full-Heusler InHfPd2 | r²SCAN | wavelength of the dip in R(λ): 530 nm | reflectivity at the dip wavelength: 30 %
Zn5Au2Ag (space group I4/mmm) | r²SCAN | wavelength of the dip in R(λ): 490 nm | reflectivity at the dip wavelength: 68 %
Pd8Sc2Te (space group P4/mmm) | r²SCAN | wavelength of the dip in R(λ): 480 nm | reflectivity at the dip wavelength: 54 %
RhCo2Cr (space group I-4m2) | r²SCAN | wavelength of the dip in R(λ): 460 nm | reflectivity at the dip wavelength: 59 %
La6Mg5Ag (space group Cmmm) | r²SCAN | wavelength of the dip in R(λ): 530 nm | reflectivity at the dip wavelength: 54 %
ZnVTi2 (space group P4/mmm) | r²SCAN | wavelength of the dip in R(λ): 570 nm | reflectivity at the dip wavelength: 48 %
AgPdMgLa (space group R3m) | r²SCAN | wavelength of the dip in R(λ): 440 nm | reflectivity at the dip wavelength: 38 %
Sn3IrRh2Y3 (space group P-62m) | r²SCAN | wavelength of the dip in R(λ): 680 nm | reflectivity at the dip wavelength: 42 %
Y10Ge3Sb3 (space group P-62m) | r²SCAN | wavelength of the dip in R(λ): 520 nm | reflectivity at the dip wavelength: 38 %
CoScGe (space group P4/nmm) | r²SCAN | wavelength of the dip in R(λ): 400 nm | reflectivity at the dip wavelength: 42 %
Yb2Cu4As3 (space group P-62m) | r²SCAN | wavelength of the dip in R(λ): 670 nm | reflectivity at the dip wavelength: 35 %
Zr6MoZn5 (space group Cmmm) | r²SCAN | wavelength of the dip in R(λ): 720 nm | reflectivity at the dip wavelength: 52 %
Ru3Nb2Ca (space group P4/mmm) | r²SCAN | wavelength of the dip in R(λ): 500 nm | reflectivity at the dip wavelength: 54 %
SnCuNiSc (space group F-43m) | r²SCAN | wavelength of the dip in R(λ): 480 nm | reflectivity at the dip wavelength: 42 %
La2IrAgC (space group P4/mmm) | r²SCAN | wavelength of the dip in R(λ): 560 nm | reflectivity at the dip wavelength: 45 %
HfMnCo4 (space group F-43m) | r²SCAN | wavelength of the dip in R(λ): 480 nm | reflectivity at the dip wavelength: 53 %